Calculated properties

HSEsol run on Mg4Mo2O9 (P-3c1) finished: total magnetic moment per atom = 0.00 μB/atom
ensemble Monte Carlo (on r2SCAN's valleys corrected by HSE06, with an input set by hand) run on CdZn3S4 (P-43m), bands: hse06, direction: fastest, kelvin: 300, field: 100, length: 50, height: 0.54 (remark: with an input chosen by hand) finished: peak electron drift velocity = 1.54 10⁷ cm/s, electric field to reach 90% of the maximum electron drift velocity = 44 kV/cm, field strength at which the electron drift velocity vd peaks = 58 kV/cm, relative decrease in electron velocity between the peak-velocity field and twice that field = 36 %, electron drift velocity under an applied field of 100 kV/cm = 1.09 10⁷ cm/s, ensemble-averaged electron energy at a field strength of 100 kV/cm = 0.481 eV
r2SCAN run on KZr4Se8 (R-3m) finished: shear modulus of elasticity = 14 GPa, E-modulus = 35 GPa
r2SCAN run on YIr2B2C (213) surface (I4/mmm) finished: work function Φ = 4.14 eV
DD-r2SCANH with spin-orbit coupling run on CuIn2PS2 (I-4m2) finished: calculated band gap = 0.82 eV
r2SCAN run on CuAu-ordered InGaSb2 (P-4m2), (112) surface finished: IP = 4.71 eV
Boltzmann equation in r2SCAN, with Hf's mass set to 45 run on monoclinic HfMo2O8 (C2/c), temperature: 300, mass of: Hf, mass: 45.0 finished: directionally averaged κL at 300 K from the r2SCAN phonon BTE with one element's mass altered = 2.58 W/m-K, phonon thermal conductivity κph in the highest-κ direction at 300 K, from the Boltzmann equation with r2SCAN and a modified mass for one element = 3.10 W/m-K, lowest directional κL at 300 K (r2SCAN, phonon BTE, mass of one element altered) = 2.04 W/m-K, lattice thermal conductivity anisotropy κ_max/κ_min at 300 K with one element's mass changed (BTE, r2SCAN) = 1.52, isotopically pure average lattice thermal conductivity at 300 K (r2SCAN, BTE, one element's mass changed) = 2.60 W/m-K, average phonon linewidth-to-frequency ratio at 300 K from the r2SCAN Boltzmann transport equation with the mass of one element modified = 2.68 %
r2SCAN+rVV10 run on Dy2Se2S (Pnma) finished: ρ = 7.30 g cm⁻³, signed distance to the hull of all other phases (positive above) = 29 meV atom⁻¹